Computed values

Formula, Space group, Functional, Remark, Maximum zone-center phonon frequency (no LO-TO splitting) [cm-1]
CaIrCu, "Imma, No. 74", PBEsol, without LO-TO splitting, 243